T-phase (P4mm) BaTiO3 (001) layer between two grounded Pt (001) contacts, 17 cation monolayers, BaO terminal planes, fcc Pt electrodes at the film's in-plane lattice, atomically sharp monodomain model, top-interface terminating cations all swapped for Pb, P↑ (toward the top interface), planes indexed from the bottom; r2SCAN+rVV10 (remark: not checked against measurements); out-of-plane component of the cation–anion relative polar displacement for cation layer 1 0.30 Å; out-of-plane component of the cation–anion relative polar displacement for cation layer 2 0.10 Å; out-of-plane component of the cation–anion relative polar displacement for cation layer 3 0.13 Å; out-of-plane component of the cation–anion relative polar displacement for cation layer 4 0.13 Å; out-of-plane component of the cation–anion relative polar displacement for cation layer 5 0.12 Å; out-of-plane component of the cation–anion relative polar displacement for cation layer 6 0.14 Å
a shorted capacitor of polar (Pca21) Hf0.5Zr0.5O2 (111) between Ru(0001) electrodes, 6 cation planes thick, ordered alloy, hcp Ru strained to fit the film, abrupt single-domain model, polarization counted from cubic fluorite, with Ta in place of the metal of the electrode's first plane at its top interface, polarized toward the top interface, planes counted from the interface that the polarization points away from; r2SCAN+rVV10 (remark: not checked against measurements; the film became distorted at an interface); out-of-plane component of the cation–anion relative polar displacement for cation layer 1 0.12 Å; out-of-plane component of the cation–anion relative polar displacement for cation layer 2 0.15 Å; out-of-plane component of the cation–anion relative polar displacement for cation layer 3 0.14 Å; out-of-plane component of the cation–anion relative polar displacement for cation layer 4 0.14 Å; out-of-plane component of the cation–anion relative polar displacement for cation layer 5 0.14 Å; out-of-plane component of the cation–anion relative polar displacement for cation layer 6 0.08 Å
a shorted capacitor of wurtzite Al0.67Sc0.33N (0001) between Pt(111) electrodes, 8 cation planes thick, ordered alloy with zigzag chains of the rarer cation, fcc Pt strained to fit the film, abrupt single-domain model, polarized from bottom to top, with one added H atom in the layer of cation plane 2 from the bottom, one per 55 Å², neutral cell, planes counted from the interface that the polarization points away from; r2SCAN+rVV10 (remark: not checked against measurements); out-of-plane component of the cation–anion relative polar displacement for cation layer 1 0.35 Å; out-of-plane component of the cation–anion relative polar displacement for cation layer 2 0.52 Å; out-of-plane component of the cation–anion relative polar displacement for cation layer 3 0.54 Å; out-of-plane component of the cation–anion relative polar displacement for cation layer 4 0.53 Å; out-of-plane component of the cation–anion relative polar displacement for cation layer 5 0.53 Å; out-of-plane component of the cation–anion relative polar displacement for cation layer 6 0.53 Å
shorted MIM capacitor with a wurtzite Al0.67Sc0.33N(0001) dielectric and Mo(110) electrodes, 8 cation planes thick, ordered alloy with zigzag chains of the rarer cation, bcc Mo strained to fit the film, abrupt single-domain model, polarized from bottom to top, with one N vacancy in the layer of cation plane 2 from the bottom, one per 83 Å², neutral cell, planes counted from the interface that the polarization points away from; r2SCAN+rVV10 (remark: not checked against measurements); out-of-plane component of the cation–anion relative polar displacement for cation layer 1 0.47 Å; out-of-plane component of the cation–anion relative polar displacement for cation layer 2 0.49 Å; out-of-plane component of the cation–anion relative polar displacement for cation layer 3 0.52 Å; out-of-plane component of the cation–anion relative polar displacement for cation layer 4 0.52 Å; out-of-plane component of the cation–anion relative polar displacement for cation layer 5 0.52 Å; out-of-plane component of the cation–anion relative polar displacement for cation layer 6 0.52 Å